First-principles data

When HfNbN2 (space group P-6m2) is calculated with PET-OMat-S (machine-learned potential), the average volume per atom is 11 Å3/atom.
We ran revPBE+D3(BJ) on GaAlSb2 (space group P3m1) and found that its average volume per atom is 28 Å3/atom.
We ran DFT-PBE on Mg2TlInH6 (space group P4/mmm) (2/2 SL) and found that its average volume per atom is 13 Å3/atom.
When Zn2TeS (space group Cm) is calculated with SevenNet-l3i5 (machine-learned potential), the average volume per atom is 25 Å3/atom.